Computed values

At the DFT-PBEsol level, Hf4NiPd7Sn4 (P-43m) (remark: doubtful: the cell and its end members may not have kept one structure) shows an energy of mixing ΔE_mix (reference states: HfPd2Sn and HfNi2Sn, both in space group Fm-3m) of 9.269 meV/atom.